First-principles data

Compound  System  Theory  Remark  Result
Si(100)-(2×1) with the dangling bond of each dimer atom saturated by H  band of the symmetric C-H stretch of CH3 bonded to O (2 modes per cell) at the reacting site after the step Si-H* + SiPh(OMe)3 → Si-SiPh(OMe)2* + MeOH, cell covering 1.2 square nanometres  rev-vdW-DF2  the product may have lower forms  mean length of the stretching bonds 1.106 Å
NH₂/NH-terminated β-Si₃N₄(0001) (6.0 NH₂ nm⁻², 6.0 NH nm⁻²)  band of the C-H stretch of CH2 bonded to C and N (mixed with the C-H stretch of CH3 bonded to N; the lower in wavenumber of 2 such; 4 modes per cell) at the reacting site after the step N-H* + Hf(NEtMe)4 → N-Hf(NEtMe)3* + HNEtMe, cell covering 1.5 square nanometres  DFT-PBEsol  the product may have lower forms  mean length of the stretching bonds 1.119 Å
alpha-cristobalite SiO₂ (101) surface carrying 4.9 × 10¹⁴ single silanols/cm²  band of the antisymmetric B-Cl stretch of Cl bonded to B (mixed with the skeletal bend at B bonded to two Cl and O; one mode per cell) at the reacting site after the step O-H* + BCl3 → O-BCl2* + HCl, cell covering 1.6 square nanometres  r²SCAN+rVV10  the product may have lower forms  mean length of the stretching bonds 1.758 Å; Cartesian force constant between the bond's two atoms (along the bond) 15.6 eV/Å²; share of the named motion in the band 67 %
a-InGaZnO₄ with 6.9 surface OH sites per nm²  band of the O-H stretch of OH bonded to Ga (one mode per cell) at the reacting site after the step O-SiH2(NHtBu)* + H2O → O-SiH2(OH)* + tBuNH2 (earlier: SiH2(NHtBu)2 binds at O-H and loses NHtBu as tBuNH2), cell covering 1.2 square nanometres  DFT-PBEsol  one small patch, and a learned potential made the glass; the product may have lower forms  mean length of the stretching bonds 0.973 Å
bare α-Al2O3(0001)  band of the symmetric N-C stretch of CH3 bonded to N (the lower in wavenumber of 2 such; one mode per cell) at the reacting site after the step SiMe2(NMe2)2 → SiMe2(NMe2)* + NMe2*, 1.4 nm² cell  DFT-PBEsol  other bonds also changed, which the equation doesn't show; the product may have lower forms  mean length of the stretching bonds 1.485 Å